crystal, space group, functional, remark, result
Be3CuBS5, No. 20, HSE06 hybrid DFT, -, calculated direct gap Eg^dir 3.53 eV
Ta2AgLaO7, No. 119, r2SCAN meta-GGA, -, calculated direct gap Eg^dir 1.88 eV
GaNaTe2, No. 140, HSE06+D3, -, calculated direct gap Eg^dir 0.91 eV; mass per unit volume 5.51 g cm⁻³
CaNa4P6O18, No. 15, HSE06 hybrid DFT, -, calculated direct gap Eg^dir 7.36 eV
AgHgSI, P212121, HSE06 hybrid DFT, -, calculated direct gap Eg^dir 2.47 eV
K4BeP2, R-3m, r2SCAN+rVV10, -, calculated direct gap Eg^dir 1.58 eV
Cd5B3O9Cl, No. 8, HSE06 hybrid DFT, -, calculated direct gap Eg^dir 3.63 eV
Sr3Be2P2F4, I4/mmm, HSE06 hybrid DFT, -, calculated direct gap Eg^dir 2.12 eV
ZrPI, No. 59, HSE06 hybrid DFT, -, calculated direct gap Eg^dir 0.65 eV
SrBeSiO4, R3, r2SCAN meta-GGA, -, calculated direct gap Eg^dir 5.06 eV
AuEr3GeS7, No. 173, DFT (PBEsol), 4f levels left out, calculated direct gap Eg^dir 1.62 eV
Mg2AsI, No. 166, HSE06 hybrid DFT, -, calculated direct gap Eg^dir 1.95 eV
FrLiN6, No. 122, HSE06 hybrid DFT, -, calculated direct gap Eg^dir 5.71 eV
Bi2HfRb4S, No. 6, HSE06 hybrid DFT, -, calculated direct gap Eg^dir 0.42 eV
Cr2C3N6, No. 167, HSE06 hybrid DFT, -, calculated direct gap Eg^dir 3.07 eV
BiLiSe2, No. 43, HSE06 hybrid DFT, -, calculated direct gap Eg^dir 1.11 eV